Computed values

rhombohedral Co2O3 (R-3c, No. 167) | r²SCAN+U | theoretical band gap volume deformation potential: -1.93 eV | dE_g/dP: 7.0 meV per GPa | theoretical change in the minimum direct gap per unit volumetric strain: -1.78 eV
tetragonal BeZnS2 (I-42d, No. 122) | r²SCAN+rVV10 | theoretical band gap volume deformation potential: 2.41 eV | dE_g/dP: -26.9 meV per GPa | theoretical change in the minimum direct gap per unit volumetric strain: 2.41 eV
Ac2TiO5 (Pna21) | r²SCAN | theoretical band gap volume deformation potential: -0.37 eV | dE_g/dP: 3.7 meV per GPa | theoretical change in the minimum direct gap per unit volumetric strain: -0.84 eV
Al2GeO5 (C2/c) | r²SCAN | theoretical band gap volume deformation potential: -11.44 eV | dE_g/dP: 48.8 meV per GPa | theoretical change in the minimum direct gap per unit volumetric strain: -11.38 eV